Calculated properties

crystal	symmetry	system	theory	remark	result	experiment
In2Sc3BN6	Pm	-	DFT (PBEsol)	-	lowest q = 0 optical phonon frequency ν_opt (minus sign if imaginary) -394.9 cm^-1	-
AsSe5Zr4	C2/m	-	MACE-MPA-0 (machine-learned potential)	-	lowest q = 0 optical phonon frequency ν_opt (minus sign if imaginary) 58.84 cm^-1	-
Co7Ir	P-6m2	-	MACE-MPA-0 (machine-learned potential)	-	formation enthalpy 0.01 eV per atom	-
BGa3P4	I-42m	Fmm2 configuration	PET-OMAD-S (machine-learned potential)	-	average volume per atom 17.5 Å³/atom	-
CuIrO4	Cmmm	-	MACE-MPA-0 (machine-learned potential)	-	K0 145 GPa	-
FeLiSe2	R-3m	-	r2SCAN meta-GGA	-	total magnetic moment per atom 1.16 μB/atom	-
SnTi3	Pm-3m	-	HSE12	-	DOS near EF (about ±0.2 eV) 0.562 states/eV per atom; average Fermi velocity 3.859 10⁵ m/s	-
NV4	Pm-3m	-	HSE06 hybrid DFT	-	lowest q = 0 optical phonon frequency ν_opt (minus sign if imaginary) 192.8 cm^-1	-
AgCa2S4Sc	P2/m	-	HSE03	-	calculated electronic band gap 1.42 eV	-
B3FMg5O9	Cm	-	HSE06+BSE	-	n_BSE(589 nm) 1.718	-
zinc diphosphide	Pna2_1	-	PET-MAD-S 1.6 (machine-learned potential)	without LO-TO splitting	highest-frequency Γ mode without LO–TO splitting 455 cm^-1	-
CdHg4PbTe8Zn2	Cm	-	HSE06 hybrid DFT	-	calculated electronic band gap 0.70 eV	-
HgTe	P63/mmc	at 2 GPa	HISS	doubtful: it relaxed to a cell whose proportions differ from the given one's by over 8%	DOS near EF (about ±0.2 eV) 0.147 states/eV per atom	-
Cl6HfRu	P-31m	-	HSE06 hybrid DFT	-	calculated direct band gap 3.129 eV	-
Fe5Si	P-3m1	-	DFT-LDA	-	total magnetic moment per atom 1.61 μB/atom	-
B6Co21Mn2	Fm-3m	at 1.5 gigapascals	DFT (PBEsol)	-	DOS near EF (about ±0.4 eV) 1.223 states/eV per atom; spin polarization near the Fermi level -18.40 %; max. atomic spin moment ms 2.287 Bohr magnetons	-
BaFeP2Pt	F222	-	DFT (PBEsol)	-	cell parameter a 5.561 Å; b 5.562 Å; lattice parameter c 12.27 Å; ρ 7.878 g/cc; average nearest-neighbor distance 2.521 Å; minimum first-shell distance around Ba 3.334 Å	-
IrSiZr	Pnma	keeping the NbIrSi lattice	MS1	-	calculated electronic band gap 0.00 eV	unstrained IrSiZr (C37 (Co2Si type), Pnma): band gap 0 eV (a metal, no gap)
Si8Ge3C3Sn2	Pm	at 1.5 GPa	WC	-	calculated electronic band gap 0.00 eV	-
MnPt3Se8	C2/m	-	rSCAN	-	total magnetic moment per atom 0.26 μB/atom	-
Ag2GeSe4Zn	Pmn2_1	-	DFT (PBEsol)	-	formation enthalpy -0.27 eV per atom	-
GeO2	P21	-	DFT-LDA	doubtful	harmonic mean of the directional hole effective masses 3.073 mₑ	-
C7H8S	P2_1	at 4 gigapascals	r2SCAN+D3(BJ)	-	average volume per atom 8.3 Å³/atom	-
SSbU	I4/mmm	-	DFT-LDA	-	total magnetic moment per atom 0.84 μB/atom	-